First-principles data

TaNb3O10 (Pm) was studied in r2SCAN+D3(BJ) (remark: doubtful: it includes the strain energy of another functional's geometry), where its alloy formation enthalpy from the Pmmn parent compounds Ta2O5 and Nb2O5 equals 1.215 meV/atom.